With r2SCAN+rVV10, we obtain for Fe2 adsorbed on single-layer 1T-HfS$_{2}$ (lowest-energy structure lying parallel to the surface) a d$_{min}$(Fe-Fe) in the cluster of 2.30 Å, a distance to the nearest surface S atom of 2.19 Å, a total Bader charge of the cluster of 1.02 e, a net Hirshfeld spin moment of the cluster of 5.0 μ_B and an adhesion energy of the cluster to the support, without cluster relaxation energy (positive = attractive) of 4.38 eV.